First-principles data

With rev-vdW-DF2, we obtain for subsurface interstitial Si under the ferromagnetic Ni(100) surface (1.8 Si atoms/nm², most stable site 2.15 to 4.3 Å deep) (remark: metastable, as a structure with a displaced host atom lies over 1 eV lower) a height of Si above the clean surface's top atoms of -3.89 Å, a distance from Si to the nearest Ni of 2.02 Å, a Bader charge of Si of 1.24 e and a change in the slab's magnetic moment of -2.6 μB.